Calculated properties

crystal, system, functional, remark, thermochemical threshold energy at 0 K [eV]
the gas-phase dissociative electron attachment e⁻ + AlF(NH2)2 → AlF(NH2) + NH2⁻, -, ωB97M-V//ωB97X-D3(BJ), not checked against measurements, 4.02
gas-phase dissociative ionization e⁻ + IrCp(CO)2 → IrCp(CO)⁺ + CO + 2 e⁻, -, r2SCAN-D4//ωB97X-D3(BJ), not checked against measurements, 10.20
the gas-phase ion-pair formation e⁻ + HfCl4(NMe3) → HfCl4⁻ + NMe3⁺ + e⁻, -, r2SCAN-D4//ωB97X-D3(BJ), not checked against measurements, 7.33
"F⁻ formation from gaseous SnF(NH₂) by electron-induced ion-pair dissociation, leaving Sn(NH₂)⁺", -, PBE0-D3(BJ)//ωB97X-D3(BJ), not checked against measurements, 8.51
gas-phase ion-pair formation e⁻ + TiCl(OMe) → Ti(OMe)⁺ + Cl⁻ + e⁻, -, PBE0-D3(BJ)//ωB97X-D3(BJ), not checked against measurements, 7.80
gas-phase dissociative electron attachment e⁻ + Sn(allyl)Me3 → Sn(allyl)Me2⁻ + CH3, -, r2SCAN-D4//ωB97X-D3(BJ), not checked against measurements, 0.88
the gas-phase ion-pair formation e⁻ + BH2F → BH2⁺ + F⁻ + e⁻, -, r2SCAN-D4//ωB97X-D3(BJ), not checked against measurements, 12.37
gas-phase dissociative electron attachment e⁻ + nPrSH → nPr⁻ + SH, parent molecule: 1-propanethiol, ωB97M-V//ωB97X-D3(BJ), not checked against measurements, 3.23
gas-phase dissociative ionization e⁻ + OtBu → tBu + O⁺ + 2 e⁻, parent molecule: tert-butoxyl radical, B2GP-PLYP-D3(BJ)//ωB97X-D3(BJ), not checked against measurements, 17.44
dissociative attachment process e + GeH₂(C₂H₄) → H + GeH(C₂H₄)⁻ in the gas phase, -, ωB97M-V//ωB97X-D3(BJ), not checked against measurements, 1.32
dissociative attachment process e + SO₂Cl₂ → Cl + SO₂Cl⁻ in the gas phase, -, B2GP-PLYP-D3(BJ)//ωB97X-D3(BJ), not checked against measurements, -1.70
the gas-phase ion-pair formation e⁻ + ZrCl(OMe) → Zr(OMe)⁺ + Cl⁻ + e⁻, -, CCSD(T)//ωB97X-D3(BJ), not checked against measurements; a ground state's spin is unsure, 7.59